Simulation summary

At the r2SCAN+rVV10 level, NaInSn2 in P212121 shows a lattice thermal conductivity along the a axis at 300 K from the Boltzmann transport equation with r2SCAN of 1.08 W/mK, a κ_ph(300 K) parallel to b from the Peierls–Boltzmann equation at the r²SCAN level of 0.78 W/mK, a lattice thermal conductivity along [001] at 300 K obtained by solving the BTE with r2SCAN force constants of 0.81 W/mK, a thermal-conductivity-weighted median phonon mean free path at 300 K from r2SCAN BTE calculations of 25.9 nm, a Tr(κ_L)/3 of the isotopically pure material at 300 K (BTE, r2SCAN functional) of 0.89 W/mK and a r2SCAN BTE 4ph share of heat-carrying phonon scattering at T = 300 K of 12.0 %.